Formula	Symmetry	Theory	Average Zr-site bond length (7 nearest neighbors) [Å]
monoclinic ZrO2	P21/c	r²SCAN	2.163
HfZrSiGe	P21/m	r²SCAN	2.789